Computed values

r²SCAN predicts that Na2Li5Sn4 in R-3m has a reflectivity for light of wavelength 450 nm of 42 %, a reflectivity for light of wavelength 550 nm of 37 %, a reflectivity for light of wavelength 633 nm of 35 % and a reflectivity for light of wavelength 650 nm of 36 %.